DFT results

When K₄SbTaO₆ [P3, #143] (under uniaxial strain of -3% in the [0001] direction) is calculated with SevenNet-l3i5+D3(BJ) (machine-learned potential), the frequency of the lowest Γ-point optical mode (negative values denote imaginary frequencies) is 69.67 cm^-1.